[DD-r2SCANH] Ba2Bi2O2Te3 (space group C2/m), at the lattice parameters of Ba2Bi2O2Se3: calculated min. direct gap = 1.847 eV
[DD-r2SCANH] La2NiO6Zn (space group R-3): calculated min. direct gap = 2.727 eV
[GGA-PBEsol] AlBN2 (space group P-4m2), at 2 GPa: calculated min. direct gap = 2.987 eV
[HSE] CaCl4Cs2 (space group I4/mmm): calculated min. direct gap = 6.478 eV
[GGA-PBEsol] AcGaF6 (space group R-3m), at 8 GPa: calculated min. direct gap = 6.443 eV
[HSE] MgNaO2Rb (space group C2/c), +3% (001) biaxial strain, out-of-plane dimension fixed: calculated min. direct gap = 3.896 eV, energy difference ΔE with respect to the unstrained lattice = 9.696 meV/atom, avg. in-plane stress (+ = tension) = 3.107 GPa
[HSEsol] O8TiZr3 (space group P-43m), +0.8% equibiaxial strain in (001): calculated min. direct gap = 5.061 eV
[r²SCAN] wakefieldite (O4VY), uniaxial strain ε = +1% along [001]: calculated min. direct gap = 3.269 eV; vs measured: unstrained O4VY (I41/amd): band gap 3.8 eV
[TM] patronite VS4 (space group C2/c): calculated min. direct gap = 0.993 eV; vs measured: band gap 1.0 eV (approximate)
[r2SCAN+rVV10+SOC] Au2F8Mg (space group C2/m): calculated min. direct gap = 2.039 eV
[GGA-PBEsol] BaBiK (space group F-43m), at the lattice parameters of KBaSb: calculated min. direct gap = 1.233 eV
[GW (G₀W₀@HSE06)] CdCl6Na2Pb (space group R3), uniaxial strain ε = +1.5% along [1-100]: calculated min. direct gap = 6.117 eV